r2SCAN+rVV10 with HSE06 band edges run on F-43m CdTe(110)/I41/amd ScVO4(101) heterostructure finished: valence band offset Ev(CdTe) − Ev(ScVO4) = 2.58 eV, conduction band offset Ec(CdTe) − Ec(ScVO4) = -0.266 eV
r2SCAN+rVV10 with HSE06 band edges run on I41/amd GdVO4(110) on P41212 SiO2(001) (remark: 4f levels left out) finished: valence band offset Ev(GdVO4) − Ev(SiO2) = -0.189 eV, conduction band offset Ec(GdVO4) − Ec(SiO2) = -3.28 eV
r2SCAN+rVV10 with HSE06 band edges run on Fm-3m KBr(100) on I4/mmm Ca4Bi2O(001) finished: valence band offset Ev(KBr) − Ev(Ca4Bi2O) = -4.42 eV, conduction band offset Ec(KBr) − Ec(Ca4Bi2O) = 0.173 eV
r2SCAN+rVV10 with HSE06 band edges run on F-43m GaP(110)/C2/c PrNbO4(010) heterostructure (remark: 4f levels left out) finished: valence band offset Ev(GaP) − Ev(PrNbO4) = 3.24 eV, conduction band offset Ec(GaP) − Ec(PrNbO4) = 0.215 eV
r2SCAN+rVV10 with HSE06 band edges run on P-3m1 BaMg2Bi2(0001)/P-4m2 InGaAs2(100) [zincblende (110)] heterostructure finished: valence band offset Ev(BaMg2Bi2) − Ev(InGaAs2) = 0.658 eV, conduction band offset Ec(BaMg2Bi2) − Ec(InGaAs2) = 0.669 eV
r2SCAN+rVV10 with HSE06 band edges run on P-4m2 AlGaAs2(100) [zincblende (110)] on I-42d CuGaSe2(110) finished: valence band offset Ev(AlGaAs2) − Ev(CuGaSe2) = 0.212 eV, conduction band offset Ec(AlGaAs2) − Ec(CuGaSe2) = 0.598 eV
r2SCAN+rVV10 with HSE06 band edges run on Fd-3m CoAl2O4(110)/F-43m ZnSe(110) heterostructure finished: valence band offset Ev(CoAl2O4) − Ev(ZnSe) = -1.19 eV, conduction band offset Ec(CoAl2O4) − Ec(ZnSe) = 1.56 eV
r2SCAN+rVV10 with HSE06 band edges run on I4/mmm BaO2(001)/F-43m SiC(100) heterostructure finished: valence band offset Ev(BaO2) − Ev(SiC) = 0.109 eV, conduction band offset Ec(BaO2) − Ec(SiC) = 1.74 eV
r2SCAN+rVV10 with HSE06 band edges run on Cmc21 Ge2ON2(010)/R-3c GaF3(01-12) heterostructure finished: valence band offset Ev(Ge2ON2) − Ev(GaF3) = 3.28 eV, conduction band offset Ec(Ge2ON2) − Ec(GaF3) = -0.0210 eV
r2SCAN+rVV10 with HSE06 band edges run on Pnnm RuP2(101)/Fd-3m Ge(110) heterostructure, coincidence cell 2 finished: valence band offset Ev(RuP2) − Ev(Ge) = -0.440 eV, conduction band offset Ec(RuP2) − Ec(Ge) = -0.0646 eV
r2SCAN+rVV10 with HSE06 band edges run on P63mc AlN(10-10)/I4/mmm Sr4P2O(001) heterostructure finished: valence band offset Ev(AlN) − Ev(Sr4P2O) = -1.03 eV, conduction band offset Ec(AlN) − Ec(Sr4P2O) = 2.71 eV
r2SCAN+rVV10 with HSE06 band edges run on Pm-3m BaSnO3(100)/P4/nmm SnO(001) heterostructure finished: valence band offset Ev(BaSnO3) − Ev(SnO) = -2.65 eV, conduction band offset Ec(BaSnO3) − Ec(SnO) = -0.312 eV